Computed values

gaseous IrF2(NH2), name: amidodifluoroiridium | ωB97M-V//ωB97X-D3(BJ) | Ir 5d share of the extra electron's orbital in the relaxed anion 74 % | N 2p share of the extra electron's orbital in the relaxed anion 19 % | root-mean-square radius of the extra electron's orbital in the relaxed anion 1.4 Å
gaseous Ir(Me-amd)2, name: bis(N,N'-dimethylacetamidinato)iridium | ωB97M-V//ωB97X-D3(BJ) (remark: more diffuse functions might bind the anion more) | Ir 5d share of the extra electron's orbital in the relaxed anion 84 % | N 2p share of the extra electron's orbital in the relaxed anion 11 % | root-mean-square radius of the extra electron's orbital in the relaxed anion 1.5 Å
gaseous Ir(acac)(C2H4), name: (acetylacetonato)(ethylene)iridium | ωB97M-V//ωB97X-D3(BJ) | Ir 5d share of the extra electron's orbital in the relaxed anion 74 % | Ir 6s share of the extra electron's orbital in the relaxed anion 16 % | C 2p share of the extra electron's orbital in the relaxed anion 6 % | root-mean-square radius of the extra electron's orbital in the relaxed anion 1.4 Å
gaseous Ir(CO)2, name: dicarbonyliridium | ωB97M-V//ωB97X-D3(BJ) | Ir 5d share of the extra electron's orbital in the relaxed anion 76 % | Ir 6s share of the extra electron's orbital in the relaxed anion 21 % | root-mean-square radius of the extra electron's orbital in the relaxed anion 1.4 Å
gaseous Ir(N2), name: (dinitrogen)iridium | ωB97M-V//ωB97X-D3(BJ) (remark: a ground state's spin is unsure) | Ir 5d share of the extra electron's orbital in the relaxed anion 99 % | root-mean-square radius of the extra electron's orbital in the relaxed anion 1.1 Å
gaseous IrCp(C2H4), name: (cyclopentadienyl)(ethylene)iridium | ωB97M-V//ωB97X-D3(BJ) | Ir 5d share of the extra electron's orbital in the relaxed anion 56 % | C 2p share of the extra electron's orbital in the relaxed anion 33 % | H 1s share of the extra electron's orbital in the relaxed anion 4 % | root-mean-square radius of the extra electron's orbital in the relaxed anion 1.9 Å
gaseous IrOBr3, name: tribromooxoiridium | ωB97M-V//ωB97X-D3(BJ) | Ir 5d share of the extra electron's orbital in the relaxed anion 44 % | O 2p share of the extra electron's orbital in the relaxed anion 40 % | Br 4p share of the extra electron's orbital in the relaxed anion 15 % | root-mean-square radius of the extra electron's orbital in the relaxed anion 1.6 Å
gaseous Ir(NMe2)3, name: tris(dimethylamido)iridium | ωB97M-V//ωB97X-D3(BJ) | Ir 5d share of the extra electron's orbital in the relaxed anion 51 % | N 2p share of the extra electron's orbital in the relaxed anion 24 % | H 1s share of the extra electron's orbital in the relaxed anion 7 % | Ir 6s share of the extra electron's orbital in the relaxed anion 6 % | N 2s share of the extra electron's orbital in the relaxed anion 6 % | share of the extra electron's orbital in the relaxed anion that lies outside the free atoms' occupied shells 4 %
gaseous IrCp(CO), name: carbonyl(cyclopentadienyl)iridium | ωB97M-V//ωB97X-D3(BJ) | Ir 5d share of the extra electron's orbital in the relaxed anion 54 % | C 2p share of the extra electron's orbital in the relaxed anion 36 % | O 2p share of the extra electron's orbital in the relaxed anion 7 % | root-mean-square radius of the extra electron's orbital in the relaxed anion 1.9 Å
gaseous Ir(CO)(NO), name: carbonyl(nitrosyl)iridium | ωB97M-V//ωB97X-D3(BJ) (remark: spin-contaminated) | Ir 5d share of the extra electron's orbital in the relaxed anion 35 % | N 2p share of the extra electron's orbital in the relaxed anion 29 % | O 2p share of the extra electron's orbital in the relaxed anion 17 % | C 2p share of the extra electron's orbital in the relaxed anion 12 % | share of the extra electron's orbital in the relaxed anion that lies outside the free atoms' occupied shells 7 % | root-mean-square radius of the extra electron's orbital in the relaxed anion 2.0 Å
gaseous Ir(C2H4)(CO), name: carbonyl(ethylene)iridium | ωB97M-V//ωB97X-D3(BJ) | Ir 5d share of the extra electron's orbital in the relaxed anion 71 % | Ir 6s share of the extra electron's orbital in the relaxed anion 24 % | root-mean-square radius of the extra electron's orbital in the relaxed anion 1.4 Å
gaseous IrO2F2, name: difluorodioxoiridium | ωB97M-V//ωB97X-D3(BJ) | Ir 5d share of the extra electron's orbital in the relaxed anion 67 % | F 2p share of the extra electron's orbital in the relaxed anion 32 % | root-mean-square radius of the extra electron's orbital in the relaxed anion 1.4 Å
gaseous Ir(hfac)(CO), name: carbonyl(hexafluoroacetylacetonato)iridium | ωB97M-V//ωB97X-D3(BJ) | Ir 5d share of the extra electron's orbital in the relaxed anion 58 % | Ir 6s share of the extra electron's orbital in the relaxed anion 36 % | root-mean-square radius of the extra electron's orbital in the relaxed anion 1.5 Å